Calculated properties

* an O vacancy holding one H in amorphous In-W oxide (In:W = 14:1), charge +1, with H bonded to In at 1.75 Å, In at 1.97 Å, and 2.23 Å from the nearest O: r2SCAN (remark: a learned potential made the glass; this method's wavenumbers just missed their lab check) highest-frequency H vibrational mode (harmonic) 1829 cm^-1, Bader charge on H -0.40 e
* AlRu [Pm-3m], [001]-oriented step edge on the (110) face, one-layer step without reconstruction, taken from a (320) vicinal with 10.5 Å terraces, most stable PBEsol edge at the centre of the chemical potential window, lowest coordination at Al (CN 8), 0.5 more Al per period along the step than bulk and terraces account for, reported for the Al atom of CN 10, counting neighbours out to 3.09 Å: PBEsol displacement u⊥ from the bulk lattice site (normal to the vicinal plane, positive outwards) -0.04 Å, average bond length change relative to bulk -0.6 %
* a-SiC:H with 42 at.% H (modeled as Si40C44H60), one H2O molecule, transition state with a closest contact of 1.37 Å between two H atoms, at the bottleneck of one cell, centered 1.56 Å from the nearest atom of the glass before insertion: r2SCAN+rVV10 (remark: the glass is a bond-switching model) maximum guest harmonic frequency in the frozen-host approximation 3790 cm^-1, 2nd highest harmonic frequency from the guest-only partial Hessian 3510 cm^-1, 3rd highest guest harmonic frequency in the frozen-host approximation 1570 cm^-1, guest harm. vib. freq. (4th highest, glass fixed) 590 cm^-1, guest harm. vib. freq. (5th highest, glass fixed) 360 cm^-1, guest harm. vib. freq. (6th highest, glass fixed) 340 cm^-1
* the reaction SiF2I2* → SiF2I* + I* on Si-terminated NiSi2(111): optB88-vdW//rev-vdW-DF2 (remark: the same calculation in rev-vdW-DF2 missed its lab check) barrier height from the adsorbed reactant to the transition state 0.26 eV, energy of the activated complex relative to the reactant in the gas phase -0.35 eV
* single Tl atom inserted into an amorphous SiCN:H network with 39 at.% H, averaged over the lowest-energy site in each cell: r2SCAN (remark: not checked against measurements; the glass is a bond-switching model; a charge between them is left out, as it didn't stay on the guest; inside a band) (3+/+) CTL above the VBM -0.46 eV
* reaction Ti(N(CH3)2)2Cl* + AlH3Cl* → TiH(N(CH3)2)2Cl* + AlH2Cl* on Al-terminated Al3Ti(110): harmonic transition-state theory on RPBE//rev-vdW-DF2 common logarithm of the rate constant of the forward reaction in s⁻¹ per site, at 200 °C and unit coverages 7.3, common logarithm of the rate constant of the forward reaction in s⁻¹ per site, at 300 °C and unit coverages 8.3, common logarithm of the rate constant of the forward reaction in s⁻¹ per site, at 400 °C and unit coverages 8.9, log10 of the reverse rate constant in s⁻¹ at 300 °C, per site at unit coverages 6.9
* interstitial H near the interface of amorphous HfO2 on amorphous InGaZnO4, 5.8 Å into the amorphous InGaZnO4 from interface 2, bonded to 1 O at charge +1, bonded to 1 O at charge -1: TASK (remark: one site in one model; shallow levels aren't counted) stable charge state across the a-InGaZnO4 band gap 1 e
* formation of SiF3 and SiH3F from SiF4 and SiH3 via gas-phase abstraction: ωB97M-V//ωB97X-D3(BJ) (remark: this method missed its lab check on activation energies) Δ‡H at 298 K (doublet PES, referenced to separated reactants) 114.5 kJ/mol
* free-standing ZrO2 slab (parent phase: polar orthorhombic Pca21, orientation: (001), cation layers: 6), [001] polar axis, two-sided H2O adsorption, 3 per side per 27 Å² cell, sides defined by the as-cut polarization: r2SCAN on r2SCAN+rVV10 geometries (remark: the same calculation in r2SCAN+rVV10 missed its lab check; the film left that phase as it relaxed, and what it became depends on the search; rough, as the bare film leaves this phase) binding energy per adsorbed H2O relative to the pristine film (negative for favorable binding) -1.178 eV
* dried a-SiO2 slab with a free OH coverage of 1.4 nm⁻² and strained Si exposed at the surface, Al atom (in AlCl2; bonded to 2 Cl, and to 2 O of the surface) of reacted AlCl3 (split into AlCl2 (on O) and Cl (on Si)), coverage = 0.69/nm2: r2SCAN on r2SCAN+rVV10 geometries (remark: one small patch, and a learned potential made the glass; the surface is metastable, as it has a lower form; other products may be lower) ground-state Bader charge of Al 2.44 e, Bader charge of Al with the core hole (hole charge included) 2.75 e, Bader electron gain ΔN of the adsorbate in response to core ionization (overestimates the transferred charge) 0.27
* SiHN(CH3)2 adsorbed on the Mo(110) surface: rev-vdW-DF2 Bader charge on the adsorbate (net) -0.30 e, ΔΦ upon adsorption (1 adsorbate per 1.12 nm²) -0.63 eV, highest harmonic vibrational frequency of the adsorbate 3018 cm^-1
* zinc blende BP, O interstitial defect (O(i)), charge state q = 0: r2SCAN minimum oxygen–boron separation r_min 1.39 Å, minimum oxygen–phosphorus separation r_min 1.53 Å, O–P distance to the 2nd nearest P atom 2.40 Å, O–B distance to the 2nd nearest B atom 2.42 Å, interatomic distance r(O–P) to the 3rd closest P atom 2.57 Å
* interstitial F in a stack of orthorhombic Hf0.5Zr0.5O2 between TiN(111) electrodes with 5.6 more O per nm², 2.4 Å from the terminating plane of the electrode at interface 1, density per area 6.3×10¹³ cm⁻²: PBEsol (remark: one site in one model; not checked against measurements) E_form (EF = electrode Fermi level, μ referenced to molecular F2) -3.42 eV
* Cl-covered Ir(111) at a coverage of 1.3 Cl atoms/nm², starting from the clean surface, surface area of 0.76 nm² per cell: RPBE//r2SCAN+rVV10 (remark: r2SCAN+rVV10 missed its lab check on level shifts) electronic work function 5.10 eV, modification-induced work function change, ΔΦ -0.26 eV
* prereactive complex (MoOCl4 + Si(NH2)(OSiH3)3 → MoO(NHSi(OSiH3)3)Cl3 + HCl, gas phase), singlet; second reactant: a molecular model of an amino group on oxide; surface modeled: silicon oxynitride: r2SCAN-D4//ωB97X-D3(BJ) (remark: not checked against measurements) enthalpy relative to the separated reactants at 298 K -73.6 kJ/mol
* polar orthorhombic HfO2 [Pca2_1], W diffusing interstitially, path: the lowest for long-range travel along one line, charge +2: PBEsol (remark: not checked against measurements) ΔP_min, lowest principal value of the transition-state elastic dipole tensor less the orientational average of the ground-state one (P > 0 for expansion) -24.9 eV, second-largest eigenvalue of the migration dipole tensor P_sad − ⟨Pgs⟩, ground state averaged over its orientations, positive sign for dilation 4.4 eV, maximum eigenvalue of the elastic dipole difference P_saddle − ⟨Pgs⟩, with ⟨ ⟩ the average over orientations (positive = expansive) 9.0 eV
* one added water molecule (whole or as two hydroxyls) in amorphous In-Zn oxide (In:Zn = 1:5), at a site beside a void where it rests at charge 0 as two hydroxyls, with O bonded to Zn at 1.97 Å, Zn at 2.07 Å, Zn at 2.10 Å, and O bonded to Zn at 1.94 Å, Zn at 2.01 Å, In at 2.21 Å, Fermi level at the conduction band minimum, against water vapour: HISS (remark: a learned potential made the glass; not checked against measurements, and a related check on crystals missed; without dispersion; one site in one model) formation energy in charge state 0 -1.56 eV
* bare Pt(111) slab, Cl atom (bonded to 3 Pt of the surface) of reacted SiMe3Cl (split into C3H9Si (on Pt) and Cl (on Pt)), coverage = 0.94/nm2: r2SCAN ΔSCF on r2SCAN+rVV10 geometries (remark: not checked against measurements; other products may be lower) core-level Cl 2p3/2 binding-energy shift (relative to Cl bonded to Si in gaseous SiMe3Cl, after adding the adsorbate-free surface's work function) -1.11 eV, initial-state part of the Cl 2p3/2 shift (relative to Cl bonded to Si in gaseous SiMe3Cl, after adding the adsorbate-free surface's work function) 2.64 eV, final-state (screening) part of the Cl 2p3/2 shift (relative to Cl bonded to Si in gaseous SiMe3Cl, after adding the adsorbate-free surface's work function) -3.75 eV
* bare ruthenium (0001) substrate, band of the rock of CH2 bonded to C and S (mixed with the rock of CH3 bonded to C; one mode per cell) at the reacting site after the step EtSH → SEt* + H* (EtSH dissociates at a bond to H), in-plane cell area of 1.0 nm²: r2SCAN+rVV10 (remark: the product may have lower forms) share of the assigned vibration in the band 68 %
* gaseous TaF(NH2)⁻, triplet, anion of: amidofluorotantalum: PBE0-D3(BJ)//ωB97X-D3(BJ) (remark: the singlet is spin-contaminated, so the true gap is probably about twice this; a ground state's spin is unsure) E(singlet) − E(triplet) 0.23 eV
* polar Pca2₁ phase of ZrO2 with 3.12 cat.% Sr and compensating vacancies on 1.56% of O sites, (001) film, in-plane biaxial strain -1%, a single quasi-random Zr31SrO63 configuration, best (lowest) unconstrained path found for reversing P in 32 f.u.: r2SCAN+rVV10 (remark: not checked against measurements) polarization reversal barrier 28.8 meV per formula unit
* gas-phase reaction ScCp2(OMe) → ScCp2 + OMe: a collision-limit estimate on r2SCAN-D4//PBE0-D3(BJ) (remark: not checked against measurements) upper bound on log10(k∞/s⁻¹) at 200 °C -27.7, upper bound on log10(k∞/s⁻¹) at 300 °C -19.5, upper bound on log10(k∞/s⁻¹) at 400 °C -13.8
* one Bi atom on free-standing monolayer 1T-ZrS2 with two S vacancies, one in each face and as close as they can be: r2SCAN+rVV10 (remark: this method missed its lab check; may not be converged; the empty opening is metastable) −ΔE_ads at the most stable site, relative to the free atom 3.35 eV, transition-state energy relative to the isolated atom, for passage through the sheet -1.35 eV, adsorption energy at the most stable site relative to bulk Bi, negative if more stable than the bulk -0.80 eV, transition-state energy for passing through the sheet, relative to bulk Bi 1.20 eV, lowest-energy-site energy with respect to an adatom on the pristine monolayer -2.90 eV, saddle-point energy for permeation through the sheet, relative to an adatom on the pristine sheet -0.90 eV
* antipolar Pbca-HfO2 with 9.38% of the host cations replaced by titanium, fully relaxed, single Hf29Ti3O64 SQS: r2SCAN+rVV10 (remark: not checked against measurements) shortest lattice parameter of the pseudocubic cell 4.962 Å, middle pseudocubic lattice parameter 5.027 Å, longest pseudocubic lattice parameter 5.196 Å
* CH3CCHC(CH2)O adsorbed on the Si-precovered (15.4 nm⁻²), Co/Si-terminated (100) surface of CoSi, in-plane cell area 1.17 nm²: RPBE//rev-vdW-DF2 (remark: the same calculation in rev-vdW-DF2 missed its lab check on clean surfaces; the surface itself rearranges) E_form (ref. CH4(g), H2O(g), H2(g)) 6.08 eV, change in adsorbate binding energy from the clean surface (positive = weakened, negative = strengthened) -0.42 eV
* the gas-phase reaction CH3CH2OH + Si(OCH3)(OSiH3)3 → CH3OH + Si(OSiH3)3(OCH2CH3), second reactant: a molecular model of a methoxy group; surface modeled: silica: PBE0-D3(BJ)//ωB97X-D3(BJ) (remark: not checked against measurements) 298 K reaction enthalpy -2.1 kJ/mol
* amorphous In-Ga-Zn oxide (In:Ga:Zn = 1:1:2), Zn atom (bonded to 4 O at 1.91 to 2.06 Å), defect-free, quenched sample 1: r2SCAN with semicore states (remark: such values missed their lab check; a learned potential made the glass) ⁶⁷Zn quadrupole coupling C_Q (eQV_zz/h) 22.9 MHz
* substitutional C impurity at a lattice site 2.2 Å beneath the (110) surface of W, carbon relaxes away from the ideal site: BEEF-vdW on rescaled rev-vdW-DF2 geometries (remark: the same calculation in rev-vdW-DF2 missed its lab check on pure metals) substitution energy E_subst with CH4 gas minus 2 H2 as the C source and solid W as the W sink 4.03 eV, segregation energy E_seg with respect to the same type of site at a depth of 4.4 Å (negative if this site is favoured) -0.37 eV
* Si(111), with one F on each top Si atom, etch step (*Si)3Si• + HBr(g) → (*Si)3SiBr + H(g) (the dangling bond taking Br from HBr), 1.15 nm² cell: rev-vdW-DF2//r2SCAN+rVV10 (remark: r2SCAN+rVV10 missed its lab check on barriers; semilocal DFT tends to lower or remove radicals' barriers) barrier height measured from the adsorbed state 0.66 eV, transition-state energy vs. reactants at infinite separation 0.38 eV, reverse barrier from the adsorbed products 0.00 eV, Ea,overall (largest rise from any state to a later one, incl. desorption) 0.70 eV
* AsGaIn≡As• centre near the interface of Al2O3 on As-terminated In0.5Ga0.5As(001), 1.4 Å into the In0.5Ga0.5As from interface 2, the lower As-terminated (001) face of In0.5Ga0.5As against Al2O3, total charge +1, reaction: As-H + H in a bond of the channel → bare As + H2: HISS (remark: one path at one site in one model; the bonds that change differ from those named; an end point may not be fully relaxed; more than one step, with one saddle converged; the path dips below its end; the products have a lower arrangement; not checked against measurements) barrier height for the reverse reaction 1.20 eV
* low-density a-InGaZnO4 (ρ = 5.24 g/cm³), O atom (bonded to 1 In, 1 Ga and 1 Zn; 3.06 Å from the defect) at an O vacancy holding one H (charge +1; as H on metal; the missing O was bonded to 2 In and 2 Zn; nearest metals In at 2.0 Å, Zn at 2.2 Å, In at 2.2 Å, Zn at 2.3 Å and Ga at 3.4 Å): LAK on r2SCAN geometries (remark: such values missed their lab check; a learned potential made the glass) nuclear quadrupole coupling constant C_Q of ¹⁷O 4.30 MHz
* substitutional Al on the Hf site with a paired O vacancy at the 180° domain boundary on the (010) plane in polar Pca2₁ HfO2, tetragonal mode flipped at the wall with zero polar-layer shift (local Pbca stacking), total defect charge +1, sites (0, 0, 0) and (-0.25, -0.25, -0.25) of the nonpolar prototype cell, 3-fold O site, areal pair density 1/(53 Å²): LDA on r2SCAN+rVV10 geometries (remark: not checked against measurements; the defect partly reverses its neighbours; the defect changes its form as the wall passes; uncorrected for its images' field, which can attract the wall) energy difference between the two domains (absolute value) 0.166 eV